Experiment gives BaSO4 (Pnma) a static permittivity of 7.7 (barite, single crystal, principal axis 3). We ran DFT-r2SCAN on BaSO4 [Pnma] and found that its static εr is 11.0.